Calculated properties

* C in place of O with additional F near the interface of amorphous SiO₂ atop amorphous InGaZnO₄ in model 2, 1.9 Å into the amorphous InGaZnO4 from interface 1: HSE06 (remark: one site in one model; one charge is only metastable; the glass itself may hold the carrier; includes a wider rearrangement of the stack; an unsure charge correction; its depth differs with its charge; this method missed its lab check) (+5/+1) charge transition level above the VBM of amorphous InGaZnO₄ 3.25 eV
* zinc substituting for aluminum near the interface of amorphous Al₂O₃ on amorphous InGaZnO₄, 0.4 Å into the amorphous Al2O3 from interface 2, at a site bonded to 4 O: HSE06 (remark: one site in one model; a metastable level; involves a charge at which the stack's own anions bond to each other; not converged with the cell's size; this method missed its lab check) (+1/0) charge transition level above the VBM of amorphous InGaZnO₄ 1.27 eV, trap level (+1/0) below E_C of a-InGaZnO₄ 1.36 eV, (+1/0) charge transition level above the VBM of amorphous Al₂O₃ 1.12 eV, trap level (+1/0) below E_C of a-Al₂O₃ 4.32 eV
* interstitial O near the interface of amorphous HfO2 on amorphous InGaZnO4, 0.7 Å into the amorphous InGaZnO4 from interface 2, bonded to 1 Hf + 1 In + 1 O at charge +1, bonded to 2 Hf + 1 In at charge -2: TASK (remark: one site in one model; the glass itself may hold the carrier; the defect moves or rebonds away from this site; the same calculation in HSE06 missed its lab check) (0/-2) charge transition level above the VBM of amorphous InGaZnO₄ 1.67 eV